Simulation summary

formula; space group; functional; result
Ti2Sn3O10; Cmm2; DFT (r2SCAN); "a-axis hole effective mass 1.7 m_e; hole mass along the b-axis 1.7 m_e; m_h* along c 10 m_e"
C5H8O5; C2; r2SCAN+rVV10; "n-type DOS effective mass 13 m_e; effective DOS N_c (T = 300 K) 1.2e+21 cm⁻³; gap to the next-higher conduction band 0.01 eV; hole mass 6.0 m_e; density-of-states mass m_d* for holes 4.8 m_e; N_v at 300 K 2.7e+20 cm⁻³"